According to HSE06, the (100) surface of NbW2 (Cmmm) (8.0 Å film) has a work function of 4.09 eV.

According to PBEsol, the (100) face of Co₆Pd (I4/mmm, no. 139) (film 5.1 angstroms in thickness) (remark: doubtful: the cells may differ in a second way, such as a distortion that only some of them made, so their differences needn't come from the stated change) has a work function of 4.59 eV.